Calculated properties

Ni₂LaSi₂ [P4/nmm], neutral lanthanum-site vacancy, supercell size: 30 atoms / r2SCAN / avg. 1NN radial relaxation around the defect (+ outward, − inward): -0.049 Å / largest atomic shift in the host crystal: 0.152 Å
NaPSe₃ [P1̄], neutral sodium-site vacancy, supercell size: 30 atoms / PBEsol / avg. 1NN radial relaxation around the defect (+ outward, − inward): -0.040 Å / largest atomic shift in the host crystal: 0.212 Å
Nb2MoCu [P4/mmm], neutral Nb-on-Cu antisite, 32-atom cell / r2SCAN / avg. 1NN radial relaxation around the defect (+ outward, − inward): 0.017 Å / largest atomic shift in the host crystal: 0.124 Å
Al₅Ga₂As₂Sb₅ [R3m], neutral antisite arsenic on the gallium sublattice (next to 4 Sb), supercell size: 42 atoms / r2SCAN / avg. 1NN radial relaxation around the defect (+ outward, − inward): 0.128 Å / largest atomic shift in the host crystal: 0.225 Å